Q: What does r²SCAN on r²SCAN+rVV10 geometries give for intact adsorbed Pt(MeCp)Me3 on bare non-crystalline InGaZnO$_{4}$ (coverage 0.86 per nm²) (remark: one small patch, and a learned potential made the glass)?
A: The change in the vacuum energy level from the adsorbate-free to the adsorbate-covered surface is -1.07 eV.

Q: What does r²SCAN on r²SCAN+rVV10 geometries give for intact adsorbed CH2F2 on OH-terminated amorphous Al$_{2}$O$_{3}$ (7.2 OH nm⁻²) (coverage 0.90 per nm²) (remark: one small patch, and a learned potential made the glass; the surface is metastable, as it has a lower form)?
A: The change in the vacuum energy level from the adsorbate-free to the adsorbate-covered surface is -0.39 eV.

Q: What does r²SCAN on r²SCAN+rVV10 geometries give for intact adsorbed pyridine on fluorine-passivated Si(100)-2×1 surface with a single F on every dimer atom (coverage 0.85 per nm²) (remark: at best metastable, as a reacted form is lower)?
A: The change in the vacuum energy level from the adsorbate-free to the adsorbate-covered surface is -1.75 eV.

Q: What does r²SCAN on r²SCAN+rVV10 geometries give for intact adsorbed ClF3 on amorphous HfO2 with 6.7 OH per nm² (coverage 0.84 per nm²) (remark: one small patch, and a learned potential made the glass; at best metastable, as a reacted form is lower)?
A: The change in the vacuum energy level from the adsorbate-free to the adsorbate-covered surface is 0.83 eV.